DFT results

| Compound | Case | Functional | Remark | Infrared intensity (per cell, field normal to the surface) [km/mol] |
|---|---|---|---|---|
| α-cristobalite SiO2(101) with 4.9 single silanols per nm² | band of the Hf-O stretch of OH bonded to Ga and Hf (mixed with the skeletal bend at Ga bonded to two C and two O; one mode per cell) at the reacting site after the step Hf-O-H* + GaMe3 → Hf-O-GaMe2* + CH4 (earlier: HfCl4 binds at O-H and loses Cl as HCl, then H2O replaces the grafted group's Cl with OH, releasing HCl (three times)), 1.6 nm² cell | r2SCAN+rVV10 | not checked against measurements; the product may have lower forms | 43 |